DFT results

LAK on r2SCAN geometries gives a Ga atom (bonded to 4 O; 3.87 Å from the defect) at an O vacancy holding one H (charge +1; as H on metal; the missing O was bonded to 1 In, 2 Ga and 1 Zn; nearest metals Ga at 1.8 Å, Zn at 2.1 Å, In at 2.3 Å, Ga at 2.3 Å and Ga at 3.4 Å) in amorphous form of InGaZnO4 (remark: such values missed their lab check; a learned potential made the glass) a ⁷¹Ga quadrupolar coupling constant C_Q of 27.6 MHz.
optB88-vdW//rev-vdW-DF2 gives the reaction Ru(tmm)(CO)* → Ru(tmm)* + CO* on Ru(10-11) (tmm: trimethylenemethane) (remark: this method puts whole depositions too far uphill) a surface reaction energy ΔE, each adsorbate in its own cell of -0.09 eV.
HISS gives the point defect Cu_C in cubic C (Fd-3m) (N↑ − N↓ equivalent to 2 μB at q = -1 and 1 μB at q = -2) a ΔQ (-1/-2) of 0.73 amu^½ Å and a peak atomic displacement for the -1/-2 charge-state pair of 0.07 Å.
r2SCAN+rVV10 on rescaled r2SCAN geometries gives Cl trapped at a vacancy of Ti in TiAl3 (I4/mmm) (Cl next to 3 Ti and 9 Al, one Al atom moved from its own site to a site of Ti, including the vacancy's formation, Cl taken from Cl2 gas, removed Ti referred to the pure element) (remark: not checked against measurements) a solution energy E_sol excluding zero-point energy of 2.94 eV and a solution energy including r2SCAN zero-point energy of 2.96 eV.